Simulation summary

When AuInGeSe4 (space group I-4) is calculated with SevenNet-l3i5 (machine-learned potential), the heat of formation is -0.28 eV per atom. When Hf4C2TeSe (space group R3m) ((2,2) superlattice) is calculated with DFT (r2SCAN), the heat of formation is -1.13 eV per atom. When VFeNi2 (space group P4/mmm) is calculated with RPA@PBEsol (remark: doubtful: it includes the strain energy of another functional's geometry), the heat of formation is -0.12 eV per atom. When GdCu2 (space group Imma) is calculated with hybrid DFT (HSE06), the heat of formation is -0.19 eV per atom.